α-quartz SiO2(0001) with 9.7 geminal silanols per nm², ordered monolayer of the aminosilane C14H16F17NSi (O-H* + R-SiMe2(NMe2) → O-SiMe2R* + HNMe2, R = 1H,1H,2H,2H-perfluorodecyl)
functional: optB88-vdW on rev-vdW-DF2 geometries
remark: not checked against measurements; a small difference, which magnifies errors
reaction energy per added molecule (on going from 1.95 to 2.44 per nm², negative if favourable): -1.5 eV
reaction energy per added molecule (on going from 2.44 to 3.25 per nm², negative if favourable): 2.3 eV

clean (0001) surface of ruthenium, inhibitor layer of pinacolborane (bound by HBpin → BC6H12O2* + ½ H2), lateral cell area: 1.57 nm²
functional: RPBE//r²SCAN+rVV10
remark: r2SCAN+rVV10 missed its lab check on layers' densities and losses
reaction energy per added molecule (from 0 to 0.6 per nm²): 0.43 eV
reaction energy per added molecule (from 0.6 to 1.3 per nm²): 0.74 eV
reaction energy per added molecule (from 1.3 to 1.9 per nm²): 0.76 eV
reaction energy per added molecule (from 1.9 to 2.5 per nm²): 1.63 eV
reaction energy per added molecule (from 2.5 to 3.2 per nm²): 6.59 eV

bare monoclinic HfO2(-111), ordered monolayer of the carboxylic acid C13H26O2 (R-COOH → RCOO* + H*, R = dodecyl, H* on a surface anion)
functional: r²SCAN+rVV10 on rev-vdW-DF2 geometries
remark: not checked against measurements; a small difference, which magnifies errors
reaction energy per added molecule (on going from 2.29 to 4.58 per nm², negative if favourable): -2.7 eV

bare Cu(100), ordered monolayer of the thiol C2H6S (R-SH → RS* + ½ H2, R = ethyl)
functional: rev-vdW-DF2
remark: not checked against measurements; without the metal adatoms that real thiolates bind; a small difference, which magnifies errors
reaction energy per added molecule (on going from 3.94 to 4.51 per nm², negative if favourable): -1.4 eV
reaction energy per added molecule (on going from 4.51 to 5.26 per nm², negative if favourable): -1.3 eV